Calculated properties

According to r2SCAN meta-GGA, a (0 0 1) slab of Zr2OsIrSb2 (P-4m2, no. 115) has a surface energy σ of 1.65 J/m².

At the r²SCAN+rVV10 level, a (1 6 0) slab of ordered AlSb0.5As0.5 (Pmn21, no. 31) shows a surface energy σ of 0.74 J/m².

At the r2SCAN meta-GGA level, a (2 1 1) slab of LiNiSn (F-43m, no. 216) (spin polarisation off) shows a surface energy σ of 0.66 J/m².

According to r2SCAN meta-GGA, a (0 0 1) slab of Ca2CuO3 (Immm, no. 71) has a surface energy σ of 0.92 J/m².

According to r2SCAN meta-GGA, the (311) surface of SrInNb2O6 (Fm-3m) has a surface energy σ of 0.90 J/m².

At the r²SCAN+rVV10 level, a (3 1 0) slab of Hg5In2Te8 (I-4m2, no. 119) (remark: perhaps lowered by a distortion) shows a surface energy σ of 0.37 J/m².

At the r2SCAN meta-GGA level, a (2 0 1) slab of Y2Hf2N3 (C2/m, no. 12) shows a surface energy σ of 1.73 J/m².

At the DFT (PBEsol) level, the (110) surface of MgAuCd (F-43m) shows a surface energy σ of 0.79 J/m².